{"formula": "amorphous Ga-Zn oxide (Ga:Zn = 1:2)", "case": "Zn atom (bonded to 4 O and 1 H; to 4 O without the defect; 1.78 Å from the defect) at an O vacancy holding one H (charge +1; as H on metal; the missing O was bonded to 4 Zn; nearest metals Zn at 1.7 Å, Zn at 2.0 Å, Zn at 2.2 Å, Zn at 2.7 Å and Zn at 3.2 Å)", "xc": "DFT-r2SCAN", "remark": "not checked against measurements; a learned potential made the glass; without the cell's charged background, about 0.2 eV higher per unit of positive charge; with the core hole its sign may differ", "initial-state Zn 1s binding-energy shift (relative to its element's mean in the defect-free film) [eV]": 0.47, "initial-state Zn 1s binding-energy shift (relative to the same atom without the defect) [eV]": 0.69}